Simulation summary

DFT (r2SCAN) gives skutterudite CoAs$_3$ (space group Im$\bar{3}$) a one-dimensional r.m.s. amplitude of vibration of cobalt atoms at 0 K of 0.035 Å and a one-dimensional r.m.s. amplitude of vibration of arsenic atoms at 0 K of 0.036 Å.
DFT (r2SCAN) predicts that ordered Sn$_{0.5}$Ge$_{0.25}$Si$_{0.25}$ (space group I$\bar{4}$2d) (temp. 600 K) has a cubic-to-harmonic force ratio in percent at classical thermal displacements of 22, a Γ$_{4ph}$ as a percentage of Γ$_{total}$ for heat-carrying phonons of 35 and a percentage of lattice thermal conductivity from wave-like tunnelling of 1.
DFT (r2SCAN) gives AgSbF6 (space group Ia-3) a formation enthalpy of -2.23 eV per atom.
DFT (r2SCAN) gives CaAlSiH (space group P3m1) a high-frequency dielectric constant ε$_∞$ of 12.1, an ionic contribution to the dielectric constant of 8.69, a refractive index of 3.48, a linear birefringence of 0.283, a normal-incidence reflectance below the band gap of 0.306 and a clamped-ion polarisability of 13.1 Å³ per formula unit.
DFT (r2SCAN) predicts that Zr$_3$Gd$_4$O$_{12}$ (space group P$\bar{1}$) has a phonon free energy F$_{ph}$(50 K) of 60 meV per atom, a phonon free energy F$_{ph}$(100 K) of 59 meV per atom, a phonon free energy F$_{ph}$(200 K) of 49 meV per atom, a phonon free energy F$_{ph}$(298 K) of 32 meV per atom, a phonon free energy F$_{ph}$(600 K) of -59 meV per atom and a phonon free energy F$_{ph}$(1000 K) of -236 meV per atom.
r2SCAN+rVV10 gives Ga2TeSeS (space group Cc) (at 300 K) a median mean free path Λ of thermal energy carriers of 68 nm, a median group velocity of heat-carrying phonons of 1.8 km/s and a median heat-carrier lifetime of 33 ps.
DFT (r2SCAN) gives MgInGaO4 (space group R3m) (remark: signs depend on the cell's orientation) a piezoelectric strain tensor component d$_{15}$ of 2.0 pC/N, a piezoelectric strain tensor component d$_{22}$ of 1.5 pC/N, a piezoelectric strain tensor component d$_{31}$ of 2.3 pC/N and a piezoelectric strain tensor component d$_{33}$ of -5.6 pC/N.
DFT (r2SCAN) predicts that MoO2-type TcO$_2$ (temp. 600 K) has a lattice thermal conductivity of 13 W/m·K, an isotopically pure lattice thermal conductivity of 13 W/m·K, a κ$_{lat}$ (grain size 100 nm) of 9.2 W/m·K, a lattice component of thermal diffusivity of 3.8 mm²/s, an isochoric volumetric heat capacity of 3.50 MJ/(m³ K) and a heat-capacity-weighted anharmonic linewidth (% of frequency) of 1.7.
DFT (r2SCAN) gives Zr$_3$O$_3$N$_2$ (space group Cm) a phonon free energy F$_{ph}$(50 K) of 70 meV per atom, a phonon free energy F$_{ph}$(100 K) of 68 meV per atom, a phonon free energy F$_{ph}$(200 K) of 61 meV per atom, a phonon free energy F$_{ph}$(298 K) of 46 meV per atom, a phonon free energy F$_{ph}$(600 K) of -35 meV per atom and a phonon free energy F$_{ph}$(1000 K) of -197 meV per atom.
HSE06 + spin-orbit coupling gives positive charge carriers (holes) in spinel Zr$_3$N$_4$ a Seebeck coefficient S at T = 300 K and doping concentration 1e+18 cm⁻³ of 619 uV/K, a Seebeck coefficient S at T = 300 K and doping concentration 1e+19 cm⁻³ of 421 uV/K, a Seebeck coefficient S at T = 300 K and doping concentration 1e+20 cm⁻³ of 229 uV/K and a Seebeck coefficient S at T = 300 K and doping concentration 1e+21 cm⁻³ of 82 uV/K.
r2SCAN+rVV10 predicts that CaBa$_2$P$_2$ (space group P2$_1$/c) has a specific isochoric heat capacity c$_v$ at T = 298 K of 0.314 J/(g K).
DFT (r2SCAN) predicts that CaMgGe (space group Pnma) (at 600 K) has an a-axis lattice thermal conductivity of 2.3 W/m·K, a lattice thermal conductivity along the b axis of 2.4 W/m·K and a c-axis lattice thermal conductivity of 2.2 W/m·K.